First-principles data

According to B2GP-PLYP-D3(BJ)//ωB97X-D3(BJ), the gas-phase dissociative ionization e⁻ + SiHEt → SiEt + H⁺ + 2 e⁻ (remark: not checked against measurements) has a thermochemical threshold energy at 0 K of 16.66 eV.
At the PBE0-D3(BJ)//ωB97X-D3(BJ) level, e + SeO2(OH)2 → O + SeO(OH)2+ + 2e (dissociative ionization, gas phase) (remark: not checked against measurements) shows a thermochemical threshold energy at 0 K of 12.85 eV.
According to r2SCAN-D4//ωB97X-D3(BJ), the gas-phase ion-pair formation e⁻ + PtMe2 → PtMe⁻ + CH3⁺ + e⁻ (remark: not checked against measurements) has a thermochemical threshold energy at 0 K of 11.35 eV.
According to B2GP-PLYP-D3(BJ)//ωB97X-D3(BJ), the gas-phase dissociative electron attachment e⁻ + Si(SiMe3)Cl2 → SiCl2⁻ + SiMe3 (remark: not checked against measurements) has a thermochemical threshold energy at 0 K of 0.68 eV.
According to ωB97M-V//ωB97X-D3(BJ), e + Si(CF3)Cl2 → Cl + Si(CF3)Cl+ + 2e (dissociative ionization, gas phase) (remark: not checked against measurements) has a thermochemical threshold energy at 0 K of 12.63 eV.
At the PBE0-D3(BJ)//ωB97X-D3(BJ) level, the gas-phase dissociative ionization e⁻ + RhCp(CO)(OH2) → RhCp(OH2) + CO⁺ + 2 e⁻ (remark: not checked against measurements) shows a thermochemical threshold energy at 0 K of 16.19 eV.
According to CCSD(T)//ωB97X-D3(BJ), the gas-phase dissociative ionization e⁻ + Cu(OMe)2 → Cu(OMe) + OCH3⁺ (rearranged) + 2 e⁻ (remark: not checked against measurements) has a thermochemical threshold energy at 0 K of 9.70 eV.
According to B2GP-PLYP-D3(BJ)//ωB97X-D3(BJ), the gas-phase dissociative ionization e⁻ + SF5Br → SF4Br⁺ (as loosely held pieces) + F + 2 e⁻ (remark: not checked against measurements) has a thermochemical threshold energy at 0 K of 12.70 eV.